crystal	space group	functional	result
ScHf6N8	Fm-3m	the bands' velocities (r²SCAN, with PBEsol's spin-orbit correction)	plasma energy in r2SCAN, with any correction for spin-orbit coupling 5.48 eV
FeNi7	Fm-3m	r2SCAN	shear modulus 105 GPa; Young's modulus 271 GPa
SrNiPdBi2	P21/m	r2SCAN	phonon-limited resistivity at 300 K along the best direction in r2SCAN 27.91 μΩ cm
Y2TeS2	Immm	r²SCAN's bands fitted to HSE06's (with spin-orbit coupling)	band gap of the bands used, in HSE06 with spin-orbit coupling 2.46 eV